Calculated properties

| crystal | space group | experiment | theory | result |
|---|---|---|---|---|
| WGe₂ (tungsten digermanide) | I4/mmm | density = 12.1 g/cm³ (MoSi2 type, X-ray density, Ge-rich limit of homogeneity range, X-ray powder diffraction) | DFT-r2SCAN | density 12.03 g/cm³; energy above competing phases 141 meV/atom; states at Fermi level 0.20 per eV per atom |
| Hf6B3Te4 | R-3m | - | r²SCAN+rVV10 | density 10.31 g/cm³; energy above competing phases 80 meV/atom; cohesive energy 6.15 eV/atom; states at Fermi level 0.53 per eV per atom |
| Ba₂Cu₃O₄Br₂ | I4/mmm | - | DFT-r2SCAN | shear modulus 25 GPa; Young's modulus 65 GPa |
| NH₄FeCl₄ | I4₁/a | - | r²SCAN+rVV10 | density 2.05 g/cm³; energy above competing phases -19 meV/atom; cohesive energy 3.33 eV/atom |